{"compound": "hexagonal NbWSe2Te2", "space_group": "P-6m2", "system": "Sb substituting for W, 1 in every 4 substituted", "method": "PET-OMAD-S (machine-learned potential)", "remark": "doubtful: it includes the strain energy of another functional's geometry", "energy of substitution [eV]": 2.54}
{"compound": "SnGe6Si", "space_group": "P3m1", "system": "Ga substituting for Sn, 1 in 4", "method": "PET-OMAD-S (machine-learned potential)", "energy of substitution [eV]": -0.25}